crystal, space group, theory, electronic DOS in a window of about ±0.2 eV centered on the Fermi energy [states/eV per atom], spin polarization around the Fermi energy [%], maximum site-projected spin moment [Bohr magnetons]
RuCo3Ge3Si, R3, MGGAC, 0.168, 89.41, 1.090